Simulation summary

When copper germanium telluride (Cc) is calculated with MS1 (remark: doubtful: it includes the strain energy of another functional's geometry), the E<sub>form</sub> is -0.09 eV/atom. In the lab, Cu2GeTe3 (phase not stated) shows a formation enthalpy of -92 kJ/mol (298 K, EMF).

We ran DFT (LDA) on CdZn<sub>4</sub>S<sub>2</sub>Se<sub>3</sub> (Imm2) and found that its E<sub>form</sub> is -0.73 eV/atom.

We ran DFT (r2SCAN) on Ba<sub>3</sub>La<sub>6</sub>CoCu<sub>2</sub> (P-31m) and found that its E<sub>form</sub> is 0.07 eV/atom.

When Cs2Li2ZrSe4 (C222) is calculated with TPSS (remark: doubtful: it includes the strain energy of another functional's geometry), the E<sub>form</sub> is -1.40 eV/atom.